Computed values

formula & symmetry & system & method & remark & result \\
\hline
tungsten diselenide (WSe2) & - & recoiling Se atom, 2H, PKA with 3 W neighbours, 150 atoms, T = 0 K, r2SCAN+rVV10 lattice, direction [-1 0.04 0.96 0.42], 4° from the closest bond vector, passing 0.2 Å from the W atom 2.5 Å ahead, one run with E_PKA = 35.7 eV & HSE06 on r²SCAN geometries & not checked against measurements & excess energy of the relaxed damaged cell over the undamaged cell 9.62 eV \\
disilicon dinitride oxide (Si2N2O) & - & recoiling N atom, sinoite lattice with c < b < a, 3-fold Si-coordinated site, cell size 200 atoms, temperature 0 K, [-0.36 -1 0.1] knock-on, 69° off the vector to a bonded neighbour, O atom 4.1 Å ahead with a lateral offset of 0.2 Å & r²SCAN molecular dynamics & not checked against measurements & excess energy of the relaxed damaged cell over the undamaged cell following a recoil of 17.2 eV 9.94 eV \\
gallium phosphide (GaP) & F-43m, no. 216 & recoiling P atom, E_recoil = 14.3 eV, single run, T = 0 K, N = 144 atoms, CN = 4 (Ga), PKA direction [0.75 0.4 1], 54° off the PKA→Ga bond vector, impact parameter b = 1.3 Å to P 3.6 Å ahead & HSE06 on r²SCAN geometries & not checked against measurements & excess energy of the relaxed damaged cell over the undamaged cell 3.70 eV \\
GaN & P63mc & recoiling N atom, wurtzite structure, bonded to 4 Ga, 192-atom cell at 0 K, kicked about 3° off [10-10], 59° from pointing at a bonded neighbour, on a line that passes 0.5 Å from the Ga atom 3.7 Å ahead, one trajectory after a recoil of 20.6 eV & r2SCAN & not checked against measurements & excess energy of the relaxed damaged cell over the undamaged cell 8.15 eV \\
hafnium oxide (HfO2) & - & recoiling Hf atom, baddeleyite structure, monoclinic, a < b < c, β = 99°, O coordination 7, 192 atoms at 0 K, recoil vector about 3° from [001], angle to nearest bond 31°, passing the O atom 1.8 Å ahead at a distance of 1.1 Å, individual MD run with 39.1 eV given to the struck atom & PBEsol on r²SCAN geometries & not checked against measurements & excess energy of the relaxed damaged cell over the undamaged cell 9.37 eV \\
WS2 & - & recoiling S atom, 2H polytype, bonded to 3 W, 168-atom cell at 0 K, at r2SCAN+rVV10's lattice, kicked about 3° off [11-20], 47° from pointing at a bonded neighbour, on a line that passes 0.2 Å from the S atom 3.2 Å ahead, one trajectory after a recoil of 24.8 eV & RPBE on r²SCAN geometries & not checked against measurements & excess energy of the relaxed damaged cell over the undamaged cell 6.34 eV \\
Sb2Te3 & - & recoiling Te atom, tetradymite structure, bonded to 6 Sb, 140-atom cell at 0 K, at r2SCAN+rVV10's lattice, kicked along [0.61 -1 0.39 -0.08], 37° from pointing at a bonded neighbour, on a line that passes 1.6 Å from the Te atom 4.0 Å ahead, one trajectory after a recoil of 20.6 eV & PBEsol on r²SCAN geometries & not checked against measurements & excess energy of the relaxed damaged cell over the undamaged cell 1.71 eV \\